{"formula": "gaseous FeCpMe(CO)", "case": "name: carbonyl(cyclopentadienyl)(methyl)iron", "xc": "ωB97M-V//ωB97X-D3(BJ)", "remark": "not checked against measurements", "ionization energy without geometry relaxation [eV]": 7.50, "vertical electron affinity [eV]": 0.72, "adiabatic electron affinity EA_ad [eV]": 0.95, "negative-ion vertical detachment energy [eV]": 1.12}
{"formula": "gaseous SiCl2(AsH3)", "case": "name: (arsine)dichlorosilicon", "xc": "ωB97M-V//ωB97X-D3(BJ)", "remark": "not checked against measurements", "ionization energy without geometry relaxation [eV]": 8.69, "AIE [eV]": 8.00, "adiabatic EA with the anion optimized to a complex of weakly interacting fragments [eV]": 1.10, "E(neutral) − E(anion) at the optimised anion geometry (weakly bound fragments) [eV]": 1.42}
{"formula": "gaseous FeBr2(CO)", "case": "name: dibromo(carbonyl)iron", "xc": "ωB97M-V//ωB97X-D3(BJ)", "remark": "not checked against measurements; unsure, as CCSD(T) disagrees", "ionization energy without geometry relaxation [eV]": 9.65}
{"formula": "gaseous TiOI", "case": "name: iodooxotitanium", "xc": "PBE0-D3(BJ)//ωB97X-D3(BJ)", "remark": "not checked against measurements", "ionization energy without geometry relaxation [eV]": 8.46, "AIE [eV]": 7.95, "adiabatic electron affinity EA_ad [eV]": 1.64}
{"formula": "gaseous SiF(SH)", "case": "name: fluoro(sulfanyl)silicon", "xc": "r2SCAN-D4//ωB97X-D3(BJ)", "remark": "not checked against measurements", "ionization energy without geometry relaxation [eV]": 9.43, "AIE [eV]": 9.14, "vertical electron affinity [eV]": 0.45, "adiabatic electron affinity EA_ad [eV]": 0.77, "negative-ion vertical detachment energy [eV]": 1.32}
{"formula": "gaseous BH2(vinyl)", "case": "name: vinylborane", "xc": "CCSD(T)//ωB97X-D3(BJ)", "remark": "not checked against measurements", "ionization energy without geometry relaxation [eV]": 11.02, "AIE [eV]": 10.12, "vertical electron affinity [eV]": 0.07, "adiabatic electron affinity EA_ad [eV]": 0.30, "negative-ion vertical detachment energy [eV]": 0.30}
{"formula": "gaseous SiF2(OH)2", "case": "name: difluorodihydroxysilane", "xc": "ωB97M-V//ωB97X-D3(BJ)", "remark": "not checked against measurements", "ionization energy without geometry relaxation [eV]": 13.04, "AIE [eV]": 11.96}
{"formula": "gaseous GeMe(OH)", "case": "name: hydroxo(methyl)germanium", "xc": "PBE0-D3(BJ)//ωB97X-D3(BJ)", "remark": "not checked against measurements", "ionization energy without geometry relaxation [eV]": 8.66, "AIE [eV]": 8.33, "vertical electron affinity [eV]": 0.19, "adiabatic electron affinity EA_ad [eV]": 0.34, "negative-ion vertical detachment energy [eV]": 0.42}
{"formula": "gaseous SiHMe2Cl", "case": "name: chlorodimethylsilane", "xc": "PBE0-D3(BJ)//ωB97X-D3(BJ)", "remark": "not checked against measurements", "ionization energy without geometry relaxation [eV]": 10.52, "AIE [eV]": 9.94}
{"formula": "gaseous NbFCl4", "case": "name: tetrachlorofluoroniobium", "xc": "PBE0-D3(BJ)//ωB97X-D3(BJ)", "remark": "not checked against measurements", "ionization energy without geometry relaxation [eV]": 11.18, "AIE [eV]": 10.25, "vertical electron affinity [eV]": 2.46, "adiabatic electron affinity EA_ad [eV]": 3.15, "negative-ion vertical detachment energy [eV]": 3.43}
{"formula": "gaseous SiMe2(OMe)2", "case": "name: dimethoxydimethylsilane", "xc": "B2GP-PLYP-D3(BJ)//ωB97X-D3(BJ)", "remark": "not checked against measurements", "ionization energy without geometry relaxation [eV]": 9.98, "AIE [eV]": 9.21}
{"formula": "gaseous AsMe2", "case": "name: dimethylarsenic", "xc": "B2GP-PLYP-D3(BJ)//ωB97X-D3(BJ)", "remark": "not checked against measurements", "ionization energy without geometry relaxation [eV]": 7.94, "vertical electron affinity [eV]": 0.50, "adiabatic electron affinity EA_ad [eV]": 0.60, "negative-ion vertical detachment energy [eV]": 0.60}
{"formula": "gaseous Se(CF3)Cl", "case": "name: chloro(trifluoromethyl)selenium", "xc": "CCSD(T)//ωB97X-D3(BJ)", "remark": "not checked against measurements", "ionization energy without geometry relaxation [eV]": 9.91, "AIE [eV]": 9.70, "vertical electron affinity [eV]": 0.60, "adiabatic electron affinity EA_ad [eV]": 2.02, "negative-ion vertical detachment energy [eV]": 3.28}
{"formula": "gaseous BMe2(NCO)", "case": "name: (isocyanato)dimethylborane", "xc": "B2GP-PLYP-D3(BJ)//ωB97X-D3(BJ)", "remark": "not checked against measurements", "ionization energy without geometry relaxation [eV]": 10.53, "AIE [eV]": 9.91}
{"formula": "gaseous CrI2", "case": "name: chromium diiodide", "xc": "ωB97M-V//ωB97X-D3(BJ)", "remark": "not checked against measurements; spin-contaminated", "ionization energy without geometry relaxation [eV]": 9.11}
{"formula": "gaseous SnMeF2", "case": "name: difluoro(methyl)tin", "xc": "B2GP-PLYP-D3(BJ)//ωB97X-D3(BJ)", "remark": "not checked against measurements", "ionization energy without geometry relaxation [eV]": 9.32, "AIE [eV]": 8.35, "vertical electron affinity [eV]": 2.33, "adiabatic electron affinity EA_ad [eV]": 2.87, "negative-ion vertical detachment energy [eV]": 3.17}